First-principles data

An O atom (bonded to 2 In and 1 Ga; to 2 In, 1 Ga and 1 Zn without the defect; 2.46 Å from the defect) at an O vacancy holding one H (charge +1; as H on metal; the missing O was bonded to 2 In, 1 Ga and 1 Zn; nearest metals In at 2.1 Å, Zn at 2.2 Å, Ga at 2.2 Å, In at 2.8 Å and Ga at 3.3 Å) in amorphous InGaZnO4 (cooled at 3 K/ps) was studied in r²SCAN (remark: such values missed their lab check; a learned potential made the glass; includes a lasting rearrangement of the glass), where its oxygen-17 quadrupolar coupling C_Q equals -3.21 MHz and its asymmetry parameter of the nuclear quadrupole interaction equals 0.83. Within PBEsol ΔSCF on r2SCAN+rVV10 geometries, a surface Si atom (bonded to 3 Si, and to O of the adsorbate; 0.7 Å below the adsorbate-free surface's top heavy atom; one of 2 alike) beside reacted RuO4 (split into Ru (on Si), 2 × OH (with H from the slab, on Si) and 2 × O (on Si)) on Si(111) slab with every first-layer Si singly terminated by H (adsorbed at a surface density of 0.87 × 10¹⁴ per cm²) (remark: its lab check passed, but had no case like this; other products may be lower) is found to have a BE(Si 2p3/2) relative to E_vac of the surface prior to adsorption (single-line experimental calibration) of 104.88 eV and a Si 2p3/2 CLS relative to the substrate component of 0.75 eV. NH3 adsorbed on Mo(110) precovered with 12.5 CO per nm² (1.12 nm² cell) was studied in r2SCAN+rVV10//rev-vdW-DF2 (remark: the same calculation in rev-vdW-DF2 missed its lab check on clean surfaces), where its adsorption energy (negative values indicate binding) equals -1.40 eV and its adsorption energy difference from the bare surface (positive if weaker) equals -0.19 eV. Lu+Nb co-substituted HfO2 with the tetragonal P42/nmc structure (cation-site fractions: 3.12% Lu, 3.12% Nb) (σ = 0, single SQS configuration, Hf30LuNbO64) was studied in r2SCAN+rVV10, where its average Born effective charge of Lu equals 3.94 e, its average Born effective charge of Hf equals 5.29 e, its average Born effective charge of Nb equals 5.98 e and its average Born effective charge of O equals -2.63 e. Within r2SCAN+rVV10, the band of the C-C stretch of CH bonded to two C and Hf (mixed with the bend of CH bonded to two C and Hf; C-C stretch of CH3 bonded to C; the 3rd highest in wavenumber of 3 such; one mode per cell) at the reacting site after the step N-H* + Hf(MeCp)2Me(OMe) → N-Hf(MeCp)2(OMe)* + CH4 on β-Si3N4(0001) with 6.0 NH2 and 6.0 NH per nm² (1.5 nm² cell) (remark: not checked against measurements; the product may have lower forms) is found to have an out-of-plane IR intensity per cell of 0.0 km/mol. the dissociative (e,2e) ionization of gas-phase Mo(N2) to N2⁺ and neutral Mo was studied in CCSD(T)//ωB97X-D3(BJ) (remark: not checked against measurements), where its thermochemical threshold at 0 K equals 15.55 eV. Within r2SCAN+rVV10, tricarbonyl(1,3-cyclohexadiene)ruthenium adsorbed on amorphous SiO2 with 4.1 Si-CH3 per nm² (adsorbed as the whole molecule, 0.69 per square nanometre) (remark: not checked against measurements; one small patch, and a learned potential made the glass) is found to have an E_ads (negative for stable adsorption) of -0.60 eV. the reaction AlH3(N(CH3)3)* → AlH3* + N(CH3)3* on Al-terminated θ-CuAl2(001) precovered with 2.2 acac per nm² (1.83 nm² cell, acac: acetylacetonate) was studied in optB88-vdW//rev-vdW-DF2 (remark: the same calculation in rev-vdW-DF2 missed its lab check on clean surfaces' barriers; the layer has a lower arrangement that the search missed; the surface itself rearranges; the layer rearranges into a higher form than its reference, and a lower one may exist; only an estimate, as no saddle converged), where its transition-state level on the energy profile, with the gas-phase reactant as zero equals -0.48 eV. Within TASK on r2SCAN geometries, bulk SiGe (F-43m) in which Al substitutes for 6.25% of the Si (N_Al = 1.5×10²¹ cm⁻³) (ordered alloy supercell, periodic charge-neutral doping, pristine r2SCAN lattice constants, SOC not included) (remark: not checked against measurements) is found to have a Fermi velocity relative to that of the undoped band, corrected for supercell zone folding of 0.98, an unfolded spectral weight at the Fermi level of 84 %, an Al character of the band at the Fermi surface of 4.1 % and a contribution of the replaced host atom to the band at the Fermi surface before doping of 2.5 %. Within rev-vdW-DF2, surface decomposition of CHOH* to COH* + H* on the Si termination of Mo5Si3(110) is found to have a carbon-hydrogen distance in the activated complex (bond being broken) of 1.62 angstrom, an imaginary frequency of the transition state (magnitude, rigid slab) of 700 cm-1, a net QTAIM charge on the adsorbate in the transition state of -0.55 e and a ZPE correction to Ea,fwd of -0.11 eV. a free-standing (111) film of 5 cation layers cut from polar orthorhombic (Pca21) HfO2 (polar axis c, at +3% biaxial strain, with 1 × (OH⁻ added on the positive face and H⁺ added on the negative face) per 48 Å² cell) was studied in r2SCAN+rVV10 (remark: not checked against measurements), where its Δd_1,2/d_bulk (cation layers counted from the positive-polarization face) equals -0.2 %, its Δd_2,3/d_bulk (cation layers counted from the positive-polarization face) equals -0.1 %, its Δd_3,4/d_bulk (cation layers counted from the positive-polarization face) equals 0.1 % and its Δd_4,5/d_bulk (cation layers counted from the positive-polarization face) equals -0.5 %. A Zn atom (neighbours O at 1.84, 1.85 and 2.01 Å; nearest metal In at 2.95 Å; 2.48 Å from the defect) at an O vacancy (charge +1; the missing O was bonded to 1 In, 1 Ga and 2 Zn; nearest metals In at 1.6 Å, Zn at 2.3 Å, Zn at 2.5 Å, Ga at 2.7 Å and Zn at 3.5 Å) in In-Ga-Zn oxide (amorphous, 1:1:2 metal atomic ratio) was studied in r²SCAN (remark: a learned potential made the glass; this form is never the stable one in HSE06), where its site-projected s spin magnetisation (PAW sphere) equals -0.005 electrons, its p-projected spin density integrated over the atomic PAW sphere equals 0.010 electrons and its d-projected spin population within the atomic PAW sphere equals 0.027 electrons. Slip by 1/6[-1-12] on (111) in HfC in Fm-3m was studied in RPBE on r2SCAN geometries (remark: not checked against measurements; the energy rises all the way to the end), where its γ_usf with in-plane atomic positions held fixed and relaxation along the plane normal equals 2695 mJ/m². Within PBEsol on r2SCAN geometries, Na substituting for Ru in amorphous Ru50Ta50 (mean across local environments, one per site) (remark: the same calculation in r2SCAN missed its lab check; a learned potential made the glass; only 1 site gave a value; sites were chosen for an easy hop of the host's atom) is found to have a vacancy-hop activation energy relative to Ru self-diffusion (migration barrier difference minus binding energy) of -1.28 eV. Within PBE0-D3(BJ)//ωB97X-D3(BJ), the gas-phase reaction e + IrI(CO) → Ir(CO) + I⁺ + 2e (remark: not checked against measurements; includes a large, rough spin-orbit shift; a ground state's spin is unsure) is found to have a thermochemical threshold at 0 K of 12.81 eV. Within HSE06-D3(BJ)//r2SCAN+rVV10, the reaction GaMe3 → GaMe2* + Me* (GaMe3 = trimethylgallium) on amorphous Al2O3 with 7.2 OH/nm² (1.11 nm² supercell) (remark: r2SCAN+rVV10 missed its lab check on barriers; one patch of a glass that a learned potential made; other bonds change too; the slab has a lower form) is found to have a transition-state energy relative to the separated reactants of 0.32 eV.